According to DFT-r2SCAN, Sr<sub>5</sub>Mg<sub>3</sub> (P4/mmm, No. 123) has a reflectance at a wavelength of 450 nm of 55 %, a reflectance at a wavelength of 550 nm of 47 %, a reflectance at a wavelength of 633 nm of 65 % and a reflectance at a wavelength of 650 nm of 68 %.
At the DFT-r2SCAN level, Zr<sub>2</sub>GaAl<sub>5</sub> (Pbam, No. 55) shows a hyperbolic spectral bandwidth Δ(ħω) of 0.00 eV and an average interband ε₂ between 800 and 2500 nm of 26.